{"formula": "1T-titanium diselenide", "case": "sheet, 5-layer-thick film", "xc": "r2SCAN+D3(BJ)", "mean distance to the closest neighbouring atom [Å]": 2.547, "thickness d from the bottommost to the topmost atom [Å]": 27.29, "avg. interlayer spacing [Å]": 6.058}
{"formula": "CsKO (110)", "sg": "F-43m, No. 216", "case": "11.7 Å thick", "xc": "DFT-LDA", "mean distance to the closest neighbouring atom [Å]": 2.620, "slab thickness between the outermost nuclei [Å]": 9.973, "minimum interatomic distance [Å]": 2.545}
{"formula": "Sn2SSe", "sg": "R-3m", "case": "(11-20) surface, 4.2 Å film", "xc": "GGA-PBE", "mean distance to the closest neighbouring atom [Å]": 2.683, "slab thickness between the outermost nuclei [Å]": 2.078, "minimum interatomic distance [Å]": 2.648}
{"formula": "CHf3N2 (10-10)", "sg": "P-3m1, No. 164", "case": "5.5 Å thick", "xc": "DFT-LDA", "mean distance to the closest neighbouring atom [Å]": 2.051, "slab thickness between the outermost nuclei [Å]": 4.172, "minimum interatomic distance [Å]": 2.003}
{"formula": "C5Si3", "case": "sheet", "xc": "GGA-PBE", "mean distance to the closest neighbouring atom [Å]": 1.607, "thickness d from the bottommost to the topmost atom [Å]": 0.000, "lattice parameter along the a axis [Å]": 5.902, "average nearest-neighbor distance around C (CN = 3) [Å]": 1.667, "average nearest-neighbor distance around Si (CN = 3) [Å]": 1.777}
{"formula": "P2TaV (100)", "sg": "Imm2, No. 44", "case": "8.0 Å thick", "xc": "GGA-PBEsol", "mean distance to the closest neighbouring atom [Å]": 2.367, "slab thickness between the outermost nuclei [Å]": 6.535, "minimum interatomic distance [Å]": 2.223}
{"formula": "PdAsSe", "case": "(110) film, about 9 Å thick, with S for the outermost Se", "xc": "GGA-PBEsol", "mean distance to the closest neighbouring atom [Å]": 2.389, "thickness d from the bottommost to the topmost atom [Å]": 8.133, "nearest-neighbour separation between a substitutional atom and the host film [Å]": 2.209}
{"formula": "HgSe2Zn (10-10)", "sg": "P6_3mc, No. 186", "case": "10.8 Å thick", "xc": "GGA-PBEsol", "mean distance to the closest neighbouring atom [Å]": 2.466, "slab thickness between the outermost nuclei [Å]": 9.700, "minimum interatomic distance [Å]": 2.380}
{"formula": "LaSO", "sg": "Cmce", "case": "(110) surface, 13.4 Å film", "xc": "r2SCAN meta-GGA", "mean distance to the closest neighbouring atom [Å]": 2.231, "slab thickness between the outermost nuclei [Å]": 12.69, "minimum interatomic distance [Å]": 2.090}
{"formula": "B2 CoTi", "sg": "Pm-3m", "case": "(110) surface, 10.5 Å film", "xc": "GGA-PBE", "mean distance to the closest neighbouring atom [Å]": 2.504, "slab thickness between the outermost nuclei [Å]": 8.528, "minimum interatomic distance [Å]": 2.377}
{"formula": "Al3As3GaIn2P3 (010)", "sg": "Cm, No. 8", "case": "18.2 Å thick", "xc": "r2SCAN meta-GGA", "mean distance to the closest neighbouring atom [Å]": 2.406, "slab thickness between the outermost nuclei [Å]": 16.63, "minimum interatomic distance [Å]": 2.312}
{"formula": "SeTeW", "sg": "Pm, No. 6", "case": "sheet, 2-layer-thick film", "xc": "PBE+D3(BJ)", "mean distance to the closest neighbouring atom [Å]": 2.620, "thickness d from the bottommost to the topmost atom [Å]": 10.91, "avg. interlayer spacing [Å]": 6.650}